First-principles data

1. Mg4Cd2Se3Te3 (P3m1): HSE06 theoretical E_g 1.58 eV
2. TiCoCu intermetallic (I4mm), (001) in-plane biaxial strain of +2.4%: r2SCAN-L theoretical E_g 0.00 eV